We ran r²SCAN+U on K4Na2Fe(HF2)3F6 (space group P2) and found that its energy of formation is -2.65 eV/atom. When Hf2ZrCo2Pd2As4 (space group Pm) is calculated with r2SCAN meta-GGA, the energy of formation is -0.77 eV/atom. We ran r2SCAN meta-GGA on Zr2IrCu (space group Fm-3m) and found that its energy of formation is -0.55 eV/atom. When HgCdIn2I4 (space group C2/m) is calculated with r²SCAN+rVV10, the energy of formation is -0.50 eV/atom. When BaCuAsS4 (space group I-4) is calculated with r²SCAN+rVV10, the energy of formation is -0.83 eV/atom. When YBi (space group P63/mmc) is calculated with r²SCAN+rVV10, the energy of formation is -1.08 eV/atom. In the lab, YBi (NaCl type, Fm-3m) shows a formation enthalpy of -44 kcal/mol. When MgNi14Cu (space group Amm2) is calculated with r2SCAN meta-GGA, the energy of formation is 0.03 eV/atom. When Sr2MgPt4As3 (space group P-4m2) is calculated with r2SCAN meta-GGA, the energy of formation is -0.87 eV/atom. We ran r²SCAN+rVV10 on RbLiLa2Se4 (space group Cmcm) and found that its energy of formation is -2.04 eV/atom. We ran r²SCAN+rVV10 on Na2ErSbTe4 (space group P2/m) and found that its energy of formation is -1.04 eV/atom. We ran r2SCAN meta-GGA on HfZrPdCu (space group Amm2) and found that its energy of formation is -0.39 eV/atom. We ran r2SCAN meta-GGA on KAu (space group Pm-3m) and found that its energy of formation is -0.30 eV/atom. When Ag5Au6Sn (space group Immm) is calculated with r2SCAN meta-GGA, the energy of formation is -0.06 eV/atom. When La2NiCu (space group Amm2) is calculated with r2SCAN meta-GGA, the energy of formation is -0.20 eV/atom. We ran r2SCAN meta-GGA on La2RhN3 (space group Immm) and found that its energy of formation is -1.10 eV/atom. When Ca6InGa (space group I4/mmm) is calculated with r2SCAN meta-GGA, the energy of formation is -0.27 eV/atom.